AM05 gives Si4 Ta1 Ti1 Zr2 (#6) (superlattice period 2 + 2) an average DOS within approximately ±0.4 eV of the Fermi level of 0.413 states/eV per atom.

LDA (VWN) predicts that IrPt (R-3m) (1 + 1 superlattice) has an average DOS within approximately ±0.4 eV of the Fermi level of 1.297 states/eV per atom, an isotropically averaged Drude plasma energy of 8.562 eV, an in-plane Drude plasma frequency of 8.399 eV, a c-axis Drude plasma frequency of 8.878 eV, a ρ$_{0λ}$ averaged over transport directions of 4.122 10⁻¹⁶ Ω m² and a bulk resistivity × MFP, basal plane of 4.250 10⁻¹⁶ Ω m².

DFT (LDA) gives Hf1 N2 Ti1 (#187) an average DOS within approximately ±0.4 eV of the Fermi level of 0.268 states/eV per atom.

LAK predicts that HfTiGe2Si2 (F222) (1 + 1 superlattice) has an average DOS within approximately ±0.4 eV of the Fermi level of 0.316 states/eV per atom.

PW91 predicts that Be8 Cd1 Cu2 Mg1 (#115) (superlattice period 1 + 1) (remark: doubtful) has an average DOS within approximately ±0.4 eV of the Fermi level of 0.189 states/eV per atom.

DFT-r2SCAN gives Mo2 Nb1 S8 Ta1 (#6) (superlattice period 2 + 2) an average DOS within approximately ±0.4 eV of the Fermi level of 0.465 states/eV per atom.

DFT-PBE predicts that O4 Ti1 V1 (#65) (superlattice period 1 + 1) has an average DOS within approximately ±0.4 eV of the Fermi level of 0.425 states/eV per atom, a DOS spin polarization near E$_F$ of 90.36 % and a largest local spin magnetic moment μ$_{spin}$ of 0.820 μ_B.

DFT (LDA) gives SrGe2 (P6/mmm) an average DOS within approximately ±0.4 eV of the Fermi level of 0.436 states/eV per atom.

DFT-PBEsol gives C1 Hf4 N3 (#12) an average DOS within approximately ±0.4 eV of the Fermi level of 0.258 states/eV per atom.

DFT-PBEsol gives CoPd (P-6m2) (3 + 3 superlattice) an average DOS within approximately ±0.4 eV of the Fermi level of 1.088 states/eV per atom, a DOS spin polarization near E$_F$ of -48.51 %, a largest local spin magnetic moment μ$_{spin}$ of 1.823 μ_B, an isotropically averaged Drude plasma energy of 5.792 eV, an in-plane Drude plasma frequency of 6.343 eV and a c-axis Drude plasma frequency of 4.491 eV. In the lab, CoPd (phase not stated) shows an ordered moment of 2 μB (for Co, neutron diffraction).

PBE+SOC gives Ta2AsP (Imm2) an average DOS within approximately ±0.4 eV of the Fermi level of 0.190 states/eV per atom.

DFT-PBE gives CoRh (P4/mmm) (1 + 1 superlattice) an average DOS within approximately ±0.4 eV of the Fermi level of 1.594 states/eV per atom, a DOS spin polarization near E$_F$ of -14.98 % and a largest local spin magnetic moment μ$_{spin}$ of 1.630 μ_B.

rSCAN gives Cr3Si-type Nb$_3$Sb an average DOS within approximately ±0.4 eV of the Fermi level of 0.555 states/eV per atom.

vdW-DF-cx gives Au1 B2 C2 Li1 (#164) an average DOS within approximately ±0.4 eV of the Fermi level of 0.260 states/eV per atom.

PBE+D3(BJ) gives PtPdTe2SeS (Pm) (1 + 1 superlattice) an average DOS within approximately ±0.4 eV of the Fermi level of 0.369 states/eV per atom.

DFT-PBEsol predicts that B2 Cd1 Li1 (#164) (superlattice period 4 + 4) has an average DOS within approximately ±0.4 eV of the Fermi level of 0.182 states/eV per atom.

rSCAN gives Ge2 Ti1 Zr1 (#51) an average DOS within approximately ±0.4 eV of the Fermi level of 0.454 states/eV per atom.

optB88-vdW gives Pd2SiGe (Pmc21) (1 + 1 superlattice) an average DOS within approximately ±0.4 eV of the Fermi level of 0.278 states/eV per atom.

DFT-PBEsol predicts that O6 Ru1 Sn2 Zr1 (#160) has an average DOS within approximately ±0.4 eV of the Fermi level of 0.353 states/eV per atom, a DOS spin polarization near E$_F$ of -61.88 % and a largest local spin magnetic moment μ$_{spin}$ of 1.030 μ_B.

SCAN predicts that Au1 Pt1 (#67) (superlattice period 4 + 4) has an average DOS within approximately ±0.4 eV of the Fermi level of 0.655 states/eV per atom.

DFT-PBEsol gives Bi1 Ga1 In1 Sb1 (#160) (superlattice period 2 + 2) an average DOS within approximately ±0.4 eV of the Fermi level of 0.107 states/eV per atom.

DFT-PBE gives Cu1 Fe2 Ni1 Pt4 (#51) (superlattice period 2 + 2) an average DOS within approximately ±0.4 eV of the Fermi level of 0.881 states/eV per atom, a DOS spin polarization near E$_F$ of -51.50 % and a largest local spin magnetic moment μ$_{spin}$ of 3.194 μ_B.

AM05 predicts that VNbN2 (P-6m2) has an average DOS within approximately ±0.4 eV of the Fermi level of 0.174 states/eV per atom.

DFT-PBE gives Hf1 N4 Ti1 Zr2 (#187) (superlattice period 2 + 2) an average DOS within approximately ±0.4 eV of the Fermi level of 0.296 states/eV per atom.